Relaxed structures from a DFT study of B on N's site next to Si on B's site in BN (P63/mmc); at the measured lattice

They can include metastable forms, forms that only their symmetry keeps from distorting, and reference structures, such as a clean host or a free molecule. Many lattices were held, and may come from another functional. Learned potentials proposed many of the starting structures, and made any amorphous part.

A supercell with the defect (84 B, 83 N and 1 Si atoms, charge +1), relaxed in r2SCAN:
168
Lattice="-8.764 6.5056 -6.661 -8.764 6.5056 6.661 8.764 6.5056 -6.661" pbc="T T T"
B -1.165 12.33 -11.773
N -1.184 13.753 -11.66
N 0.105 11.636 -11.604
B -6.272 9.405 -8.35
B -3.769 9.403 -8.361
B -1.266 9.403 -8.354
N -5.021 10.127 -8.362
N -2.517 10.126 -8.371
B -5.019 11.572 -8.356
B -2.517 11.571 -8.362
N -3.769 12.295 -8.359
N -1.267 12.295 -8.353
B 1.237 9.406 -8.334
B 3.74 9.413 -8.34
N -0.014 10.127 -8.341
N 2.489 10.13 -8.329
B -0.016 11.572 -8.344
N -6.272 12.296 -8.343
B -6.268 13.739 -8.332
B -3.768 13.74 -8.341
B -1.268 13.74 -8.342
N -5.021 14.464 -8.33
N -2.518 14.463 -8.335
B -5.018 15.908 -8.323
N -6.274 16.633 -8.326
B 5.05 5.808 -5.181
B -9.831 15.816 -5.231
B 2.555 5.762 -5.058
N 1.305 5.043 -5.017
N -6.175 5.073 -4.955
N -3.685 5.057 -4.994
N -1.193 5.05 -4.997
B -4.927 5.789 -4.983
B -2.438 5.778 -4.999
B 0.056 5.77 -5.003
N -4.934 7.232 -4.992
N -2.442 7.223 -4.995
N 0.052 7.214 -4.999
N 2.552 7.205 -5.011
N 5.051 7.228 -5.006
N -7.428 7.257 -4.975
B -1.195 7.941 -4.997
B 1.301 7.931 -4.996
B 3.794 7.936 -4.985
B 6.312 7.947 -4.995
B -8.69 7.961 -4.969
B -6.178 7.964 -4.992
B -3.688 7.951 -4.999
N -8.7 9.394 -4.97
N -6.188 9.4 -4.998
N -3.695 9.396 -4.993
N -1.2 9.386 -4.986
N 1.295 9.375 -4.981
N 3.791 9.371 -4.965
B -9.964 10.094 -4.956
B -7.444 10.107 -4.984
B -4.944 10.123 -5.002
B -2.447 10.115 -5.002
B 0.049 10.105 -4.988
B 2.542 10.095 -4.969
N -7.446 11.543 -4.978
N 0.043 11.549 -4.985
N -4.95 11.566 -5
N -2.452 11.559 -4.993
B -6.204 12.283 -4.984
B -3.701 12.287 -5.003
B -1.203 12.279 -4.996
N -6.208 13.733 -4.963
N -3.702 13.73 -5
N -1.205 13.722 -4.996
B -4.949 14.456 -4.985
B -2.451 14.451 -5.002
N -4.925 15.901 -4.985
B -6.154 16.638 -4.955
B -7.409 5.828 -4.945
N -9.97 11.529 -4.933
B -8.703 12.234 -4.942
N -8.703 13.67 -4.903
B -10.001 14.294 -4.883
B -7.457 14.452 -4.92
N -7.398 15.918 -4.912
B -8.59 16.721 -4.904
B -2.518 2.91 -1.683
B -0.012 2.905 -1.683
N -3.77 3.628 -1.675
N -1.265 3.628 -1.675
N 1.239 3.624 -1.681
B -6.278 5.068 -1.675
B -3.772 5.071 -1.677
B -1.263 5.071 -1.672
B 1.243 5.068 -1.679
N -7.527 5.791 -1.676
N -5.024 5.793 -1.684
N -2.518 5.797 -1.673
N -0.012 5.793 -1.674
B -7.533 7.233 -1.684
B -5.034 7.231 -1.705
B -2.52 7.232 -1.678
B -0.003 7.231 -1.673
N -8.78 7.958 -1.68
N -6.277 7.96 -1.7
N -3.773 7.962 -1.702
N -1.266 7.963 -1.662
N 1.24 7.96 -1.664
B -11.283 9.403 -1.663
B -8.784 9.402 -1.679
B -6.291 9.401 -1.715
B 1.25 9.401 -1.671
N -12.534 10.126 -1.658
N -10.031 10.127 -1.664
N -7.53 10.128 -1.696
N -5.029 10.131 -1.72
N -0.015 10.129 -1.665
B -15.035 11.573 -1.667
B -12.534 11.572 -1.659
B -10.031 11.572 -1.663
B -7.532 11.573 -1.689
B -5.034 11.582 -1.714
B -0.008 11.581 -1.683
N -13.787 12.295 -1.664
N -11.283 12.295 -1.662
N -8.778 12.296 -1.671
N -6.275 12.298 -1.702
N -3.774 12.305 -1.72
N -1.268 12.302 -1.707
B -13.785 13.741 -1.677
B -11.283 13.74 -1.675
B -8.779 13.741 -1.673
B -6.277 13.747 -1.691
B -3.774 13.762 -1.716
B -1.264 13.759 -1.711
N -15.038 14.465 -1.683
N -12.534 14.463 -1.687
N -10.03 14.463 -1.679
N -7.526 14.466 -1.676
N -5.024 14.471 -1.697
N -2.518 14.472 -1.703
B -3.822 9.385 -1.648
B -1.227 9.385 -1.598
B -2.524 11.633 -1.649
N -2.536 10.142 -1.355
Si -2.485 10.118 0.563
N -3.813 9.303 1.241
N -2.437 11.675 1.241
B -5.004 10.086 1.478
N -4.952 11.543 1.489
B -3.744 7.88 1.563
N -6.235 9.373 1.649
N -2.457 2.873 1.695
B -3.721 3.575 1.703
N -6.228 5.031 1.701
N -3.732 5.008 1.714
B -4.979 5.739 1.711
B -2.482 5.708 1.742
B -7.473 5.762 1.682
N -2.503 7.137 1.741
N -7.476 7.207 1.677
N -4.988 7.183 1.675
B -8.721 7.938 1.67
B -6.231 7.924 1.662
N -11.206 9.389 1.661
N -8.719 9.382 1.673
B -12.445 10.118 1.665
B -9.961 10.112 1.664
B -7.476 10.104 1.664
N -7.529 5.791 4.984
B -7.524 7.24 4.976
N -8.778 7.964 4.966
